beta-Ga2O3 (C2/m), Ge on Ga's site next to Mg on Ga's site, charge +1, spin 1/2, on the Ga site with 4 O at a mean 1.84 Å and the Ga site with 6 O at a mean 2.00 Å, about C1 symmetry, nucleus: Ga with 4 O at 1.82 to 1.90 Å, 1.9 Å from the atom with the most spin, the higher in isotropic coupling's size of 2 such by r2SCAN on HSE06 geometries => ⁶⁹Ga quadrupole coupling constant 26.7 MHz, local spin population from Voronoi analysis -0.005 electrons
wurtzite GaN, nitrogen-site phosphorus complexed with gallium-site boron (PN–BGa), charge +1, spin 1/2, about Cs symmetry, nucleus: Ga with 3 N at 1.92 to 1.93 Å and 1 P at 2.25 Å, 2.25 Å from the atom with the most spin, mean of 2 alike by HSE06 (remark: this charge is never the stable one) => ⁶⁹Ga quadrupole coupling constant 10.1 MHz, asymmetry parameter of the electric-field-gradient (EFG) tensor 0.51, local spin population from Voronoi analysis 0.011 electrons, integrated s spin density inside the atomic PAW sphere -0.002 electrons, local p-channel spin population (PAW-sphere projection) 0.003 electrons, d-orbital spin population in the atom's PAW sphere 0.005 electrons